r2SCAN predicts that an O atom (bonded to 1 In, 1 Ga and 1 Zn; 3.12 Å from the defect) at an O vacancy holding one H (charge -1; as H on metal; the missing O was bonded to 1 In and 2 Ga; nearest metals Ga at 1.7 Å, Ga at 1.8 Å, In at 2.5 Å, Ga at 3.4 Å and Zn at 3.4 Å) in a-InGaZnO4 obtained at a quenching rate of 270 K ps⁻¹ (remark: such values missed their lab check; a learned potential made the glass; metals trap two of the electrons, and in HSE06 such forms are almost never as stable as charge +1; includes a lasting rearrangement of the glass) has a quadrupole coupling C_Q of ¹⁷O of 4.55 MHz and a field-gradient asymmetry η of 0.57.